Simulation summary

Formula & Space group & Method & Remark & Alloy formation enthalpy from the P21/c parent compounds HfZrO$_4$ and TiZrO$_4$ [meV/atom] \\
\hline
HfTiZr$_2$O$_8$ & #2 & GGA-PBEsol & doubtful: it includes the strain energy of another functional's geometry & 8.733 \\